crystal  system  functional  CBM depth below vacuum [eV]
α-quartz GeO2(0001) surface  9.5 Å thick  PBEsol  4.72